rhenium in tungsten at 400 K by r²SCAN -> ΔG_seg at grain boundaries -0.603 eV, solute segregation energy at the strongest trapping site -0.717 eV, volume change per solute atom -1.124 Å³
phosphorus in rhodium at 800 K by r²SCAN -> ΔG_seg at grain boundaries -1.445 eV, solute segregation energy at the strongest trapping site -1.975 eV, volume change per solute atom -1.779 Å³
selenium in rhodium at 900 K by r²SCAN -> ΔG_seg at grain boundaries -1.079 eV, solute segregation energy at the strongest trapping site -1.529 eV, volume change per solute atom 2.624 Å³
Cl in Ti at 800 K by r²SCAN -> ΔG_seg at grain boundaries -0.310 eV, solute segregation energy at the strongest trapping site -0.289 eV, volume change per solute atom 17.398 Å³
magnesium in molybdenum at 450 K by r²SCAN -> ΔG_seg at grain boundaries -0.567 eV, solute segregation energy at the strongest trapping site -0.678 eV, volume change per solute atom 0.702 Å³
beryllium in gold at 800 K by r²SCAN -> ΔG_seg at grain boundaries -0.442 eV, solute segregation energy at the strongest trapping site -0.811 eV, volume change per solute atom -4.278 Å³
oxygen in tungsten at 700 K by r²SCAN -> ΔG_seg at grain boundaries -3.082 eV, solute segregation energy at the strongest trapping site -3.728 eV, volume change per solute atom 9.432 Å³
boron in palladium at 450 K by r²SCAN -> ΔG_seg at grain boundaries -0.289 eV, solute segregation energy at the strongest trapping site -0.558 eV, volume change per solute atom 8.963 Å³
potassium in aluminum at 850 K by r²SCAN -> ΔG_seg at grain boundaries -1.717 eV, solute segregation energy at the strongest trapping site -2.531 eV, volume change per solute atom 22.174 Å³
gold in tungsten at 450 K by r²SCAN -> ΔG_seg at grain boundaries -1.834 eV, solute segregation energy at the strongest trapping site -2.138 eV, volume change per solute atom 1.442 Å³
lithium in palladium at 800 K by r²SCAN -> ΔG_seg at grain boundaries -0.014 eV, solute segregation energy at the strongest trapping site -0.168 eV, volume change per solute atom -2.606 Å³
barium in silver at 750 K by r²SCAN -> ΔG_seg at grain boundaries -1.267 eV, solute segregation energy at the strongest trapping site -1.599 eV, volume change per solute atom 26.129 Å³
Hg in hcp Co at 500 K by r²SCAN -> ΔG_seg at grain boundaries -0.478 eV, solute segregation energy at the strongest trapping site -0.600 eV, volume change per solute atom 9.939 Å³
K in hcp Co at 800 K by r²SCAN -> ΔG_seg at grain boundaries -1.589 eV, solute segregation energy at the strongest trapping site -1.469 eV, volume change per solute atom 14.211 Å³
Tc in Ru at 600 K by r²SCAN -> ΔG_seg at grain boundaries -0.059 eV, solute segregation energy at the strongest trapping site -0.039 eV, volume change per solute atom 0.577 Å³
Li dissolved in Co (hcp) at 550 K by r²SCAN -> ΔG_seg at grain boundaries -0.170 eV, solute segregation energy at the strongest trapping site -0.296 eV, volume change per solute atom 0.586 Å³